detailed balance with unit sticking on RPBE//rev-vdW-DF2 predicts that SiBr2/Mo(110) (remark: the same calculation in rev-vdW-DF2 missed its lab check on binding energies; some starts fell apart, so it may be short-lived) has a log10 of the thermal desorption rate constant k_des in s⁻¹ at 200 °C of -7.9, a log10 of the thermal desorption rate constant k_des in s⁻¹ at 300 °C of -3.7 and a log10 of the thermal desorption rate constant k_des in s⁻¹ at 400 °C of -0.7. detailed balance with unit sticking on RPBE//rev-vdW-DF2 gives SiO adsorbed on Al-terminated θ-CuAl2(001) (remark: the same calculation in rev-vdW-DF2 missed its lab check on binding energies) a log10 of the thermal desorption rate constant k_des in s⁻¹ at 200 °C of -5.8, a log10 of the thermal desorption rate constant k_des in s⁻¹ at 300 °C of -1.9 and a log10 of the thermal desorption rate constant k_des in s⁻¹ at 400 °C of 0.8.